Simulation summary

r2SCAN+rVV10 run on NbNi2As3 in Pnma finished: V/N = 15.1 A^3/atom